Formula; System; Method; Remark; Result
amorphous HfO2 with 6.7 OH per nm²; "reaction O-H* + Hf(MeCp)2Me(OMe) → O-Hf(MeCp)2Me* + MeOH (Hf(MeCp)2Me(OMe) = methoxo(methyl)bis(methylcyclopentadienyl)hafnium) at a full inhibitor layer of aniline (bound by aniline + OH* → C6H6N* + H2O; 4.2 per nm²), 1.19 nm² cell"; ωB97M-V//r2SCAN+rVV10; "not checked against measurements; a surface atom is drawn up, over an unknown barrier; from a constrained structure, not a true saddle; one patch of a glass that a learned potential made"; "apparent barrier (transition state vs. separated reactants) 3.01 eV; reaction barrier from the adsorbed state 3.95 eV; inhibitor-induced shift in transition-state energy (inhibited minus uninhibited surface, each at its best site) 3.76 eV"
a-Ga2O3; "Ga atom (bonded to 6 O; 3.98 Å from the defect) at interstitial H (charge +1; as a hydroxyl; nearest metals Ga at 2.4 Å, Ga at 2.5 Å, Ga at 2.7 Å, Ga at 3.1 Å and Ga at 3.3 Å)"; r2SCAN; "such values missed their lab check; a learned potential made the glass; includes a lasting rearrangement of the glass"; "⁷¹Ga QCC (C_Q) -11.1 MHz; electric field gradient asymmetry parameter 0.65"